{"formula": "O7 Ta2 Ti1", "sg": "Cm, no. 8", "xc": "r2SCAN+rVV10", "calculated bandgap energy [eV]": 2.86}
{"formula": "CoIn2Te4", "sg": "Cm", "xc": "r2SCAN meta-GGA", "cell volume per atom [A^3/atom]": 33.7}
{"formula": "F4 Fe3 Ga1 O4", "sg": "Pm, no. 6", "xc": "r2SCAN+U", "mass per unit volume [g/cm3]": 4.84, "energy above the convex hull of competing phases [meV/atom]": 21}
{"formula": "GeC (germanium carbide)", "sg": "P2_1/m, no. 11", "xc": "r2SCAN+rVV10", "mass per unit volume [g/cm3]": 4.33, "energy above the convex hull of competing phases [meV/atom]": 54, "cohesive energy E_c [eV atom⁻¹]": 5.83, "N(E_F) [per eV per atom]": 0.01}